Calculated properties

Within LDA, V_Zn^{×} in Ni2ZnGe (Fm-3m, cubic) (relative to the pure elements, supercell of 32 atoms) (remark: doubtful: it includes the strain energy of another functional's geometry) is found to have an E_form of 1.29 eV.

a (1 0 0)-oriented MnP-type PdSi surface (Pnma, orthorhombic) (11.1 Å thick) was studied in rev-vdW-DF2, where its electronic density of states near the Fermi level (within about 0.2 eV) equals 0.373 states/eV per atom.

Within PBEsol, a film, in (001) orientation, of Fe (thickness ~10 Å, Ru replacing the outermost Fe atoms) is found to have an electronic density of states near the Fermi level (within about 0.2 eV) of 1.005 states/eV per atom, a spin polarization around the Fermi energy of 22.83 % and a largest local spin magnetic moment μ_spin of 2.508 μ_B.

Within r2SCAN, a (11-20)-oriented HfGa surface (P-6m2, hexagonal) (6.2 Å thick) (remark: doubtful: it includes the strain energy of another functional's geometry) is found to have a specific surface energy of 1.35 J/m^2.

a (1 1 0)-oriented RuIr surface (P4/mmm, tetragonal) (9.6 Å thick) was studied in PBE, where its vacuum work function equals 5.22 eV.

Within r2SCANh, NdTaO4 (P2/c) is found to have a calculated band gap of 4.15 eV.

ordered Ba0.5Sr0.5TiO3 (R3m, rhombohedral) was studied in PBEsol, where its ⟨ε_∞⟩ equals 6.129, its zero-frequency electronic refractive index (directional average) equals 2.476 and its extraordinary minus ordinary refractive index equals -0.061. In the lab, Ba0.5Sr0.5TiO3 (alloy, Pm-3m) shows an electronic permittivity of 5.43 (298 K, square of refractive index, film deposited at 25% OMR, refractive index squared) and a refractive index of 2.37 (film, at 600 nm, 298 K).

a (1 1 0)-oriented B1 MgO surface (22.3 Å thick) was studied in PBE+D3(BJ), where its conduction band minimum below the vacuum level equals 2.63 eV. As measured, MgO (Fm-3m) has an electron affinity of 1 eV.

Pt substituting for Ag in Ta2AgAl5 (P4/mmm) (1 in 4) was studied in r2SCAN, where its ΔE_sub equals -2.33 eV.

Si_Al in GaAlCO (P3m1, trigonal) (substituted fraction x = 1/9) was studied in PBEsol, where its electronic density of states near the Fermi level (within about 0.4 eV) equals 0.086 states/eV per atom.

a (11-20)-oriented ordered GaP0.2As0.8 surface (R3m, rhombohedral) (7.9 Å thick) was studied in PBEsol, where its conduction band minimum below the vacuum level equals 4.09 eV.

Y substituting for Hf in Zn2HfO4 (Fd-3m) (1 in 4) was studied in PW91 (remark: doubtful: the moment doesn't fit the electron count, so bands are partly filled on this k-mesh), where its calculated widest DOS gap near the Fermi level E_F equals 2.476 eV and its calculated energy of the lowest unoccupied state relative to the highest occupied state equals 0.000 eV.

a (1 1 0)-oriented PbSnTe2 surface (P4/mmm, tetragonal) (9.5 Å thick) was studied in LAK, where its ionization energy equals 3.99 eV.

Within HSE06@PBE, an atomically thin sheet of GaS is found to have a conduction band minimum below the vacuum level of 3.44 eV.

Cd_Zn^{×} in ordered Cd0.5Hg0.25Zn0.25Te (P3m1, trigonal) (relative to the pure elements, supercell of 32 atoms) was studied in PBEsol, where its E_form equals -0.08 eV.

A sheet of BiSbSTe2 (R3m) (2 layers) was studied in r2SCAN+D3(BJ) (remark: doubtful), where its conduction band minimum below the vacuum level equals 4.26 eV.